Computed values

Al1 Pt2 (Pnma) was studied in LDA, where its DOS within ~0.4 eV of E_F equals 0.367 states/eV per atom. Hf2Pt2InSb (I-42d) was studied in PBEsol, where its θ_D from the mean sound velocity equals 272.5 K. A neutral In-on-Mg antisite in MgInBi (F-43m) (24-atom cell) was studied in SCAN, where its calculated energy separation between the highest filled and lowest empty states equals 0.000 eV. Within r²SCAN, Hf substituting for Sc (Hf(Sc)) in In1 Sc1 Zr4 (C2/m) (1 in 6) is found to have a DOS within ~0.4 eV of E_F of 1.088 states/eV per atom. Neutral H at an interstitial site (H(i)) in Co1 Sn2 Ta6 (P31m) (27-atom cell, from the pure elements) was studied in HSE06 (remark: doubtful: it includes the strain energy of another functional's geometry), where its E_form equals -0.03 eV. The (111) facet of Rh3 W1 (Pm-3m) (11.0 Å film) was studied in PBEsol, where its calculated band gap equals 0.00 eV. Nb2MnPd (P4/mmm) was studied in PBEsol, where its bulk elastic modulus equals 213 GPa. ordered W0.4Mo0.6N (P-6m2) was studied in PBEsol, where its DOS within ~0.4 eV of E_F equals 0.568 states/eV per atom. Within PBEsol, Pb4 S4 Se1 Sr1 (Imm2) is found to have an alloy formation enthalpy from the Immm parent compounds SrPb4Se5 and SrPb4S5 of -0.870 meV per atom. Within HSE06, Sb substituting for W (Sb(W)) (site 4 of 4) in ordered WS0.5Se1.5 (P3m1) (1 in 12) (remark: doubtful: it includes the strain energy of another functional's geometry) is found to have an energy of substitution of 5.22 eV. Within HSEsol, a sheet of SbGaTe3 (P21/m) (1 layer) is found to have an IP of 5.10 eV. Within HSE06, the (101) facet of In2 Rh2 Sn1 (P4/mbm) (11.4 Å film) is found to have a DOS within ~0.2 eV of E_F of 0.359 states/eV per atom. The (11-20) facet of ordered Mg0.5Cd0.25Hg0.25Se (P3m1) (4.3 Å film) was studied in N12, where its IP equals 5.70 eV. The (100) facet of Al2 W1 Zn1 (I-4m2) (7.4 Å film) was studied in SCAN+rVV10, where its E_vac − E_F equals 4.38 eV. Within PBEsol, Ti2 V4 W3 (P-3m1) is found to have a bulk elastic modulus of 215 GPa. Within BLYP, neutral H at an interstitial site (H(i)) in O4 W1 Y1 (C2/c) (24-atom cell) is found to have a DOS within ~0.4 eV of E_F of 0.314 states/eV per atom.